According to PBEsol, Mo substituting for Zr in Ba2ScZrO6 in Fm-3m (1 in 4) (remark: doubtful) has a substitution energy of -0.28 eV.

At the vdW-DF-cx level, Au_Ni in cubic ScNi4Ga in F-43m (1 of 16 replaced) (remark: doubtful: it includes the strain energy of another functional's geometry) shows a substitution energy of 0.49 eV.

According to HSE06, Ga substituting for In (next to 3 Pd, 2 Pt and 6 Ti) in Ti2PtPdIn2 in P-6m2 (1 in 12) has a substitution energy of -0.50 eV.

According to r²SCAN, Fe_Mn in cubic cesium manganese chloride (CsMnCl3) in Pm-3m (1 of 8 replaced) (remark: doubtful: the run may have ended in a false, metastable or unconverged electronic or spin state) has a substitution energy of 2.19 eV.